Simulation summary

Crystal & Space group & System & Functional & Remark & Result \\
\hline
monoclinic gallium oxide & - & pair made of Hf substituting for Ga and Li substituting for Ga, charge 0, spin 1/2, on the Ga site with 6 O at a mean 2.00 Å and the Ga site with 6 O at a mean 2.00 Å, about C1 symmetry, nucleus: O with 2 Ga at 1.90 to 2.06 Å and 1 Li at 2.13 Å, with the most spin & r2SCAN on HSE06 geometries & - & ¹⁷O quadrupole coupling constant -12.1 MHz; local spin population from Voronoi analysis 0.785 electrons \\
monoclinic hafnium oxide & - & pair made of Sr substituting for Hf and W substituting for Hf, charge -1, spin 1/2, about C1 symmetry, nucleus: O with 1 W at 1.91 Å, 1 Hf at 2.07 Å and 1 Sr at 2.46 Å, 1.91 Å from the atom with the most spin & DD-PBE0 on HSE06 geometries & the sign means little, as η is near 1 & ¹⁷O quadrupole coupling constant -3.23 MHz \\
zircon-type hafnium silicate & - & pair made of a Si-on-Hf antisite defect and a H interstitial, charge +2, spin 1/2, about C1 symmetry, nucleus: O with 1 Si at 1.58 Å, 1 H at 1.81 Å and 1 Hf at 2.10 Å, 2.55 Å from the atom with the most spin & r2SCAN on HSE06 geometries & - & ¹⁷O quadrupole coupling constant -2.54 MHz; local spin population from Voronoi analysis 0.092 electrons \\
corundum (alumina) & - & pair made of Y substituting for Al and Zn substituting for Al, charge +1, spin 1, about C1 symmetry, nucleus: O with 4 Al at 1.86 to 2.00 Å, 4.7 Å from the atom with the most spin & r2SCAN on HSE06 geometries & - & ¹⁷O quadrupole coupling constant 1.22 MHz; local spin population from Voronoi analysis 0.084 electrons \\
monoclinic ZrO2 & P21/c & C on O's site next to Cl on O's site, charge -2, spin 1/2, on the O site with 4 Zr at a mean 2.21 Å and the O site with 3 Zr at a mean 2.09 Å, about C1 symmetry, nucleus: O with 4 Zr at 2.11 to 2.31 Å, 2.11 Å from the atom with the most spin & r2SCAN on HSE06 geometries & - & ¹⁷O quadrupole coupling constant -0.32 MHz; local spin population from Voronoi analysis 0.068 electrons \\
HfZrO4 & Pc & F on O's site next to Y on Zr's site, polar orthorhombic phase, Hf and Zr in alternate (001) planes, charge -1, spin 1/2, on the O site with 1 Hf and 2 Zr at a mean 2.11 Å, about C1 symmetry, nucleus: O with 2 Zr at 2.01 to 2.21 Å and 1 Hf at 2.08 Å, 2.21 Å from the atom with the most spin & r2SCAN on HSE06 geometries & this charge is never the stable one & ¹⁷O quadrupole coupling constant 1.58 MHz; local spin population from Voronoi analysis 0.051 electrons \\
rocksalt magnesium oxide & - & pair made of B substituting for Mg and N substituting for O, charge +1, spin 1/2, about Cs symmetry, nucleus: O with 6 Mg at 2.00 to 2.14 Å, 3.18 Å from the atom with the most spin, mean of 2 alike & r2SCAN on HSE06 geometries & this charge is never the stable one & ¹⁷O quadrupole coupling constant -0.35 MHz; local spin population from Voronoi analysis 0.004 electrons \\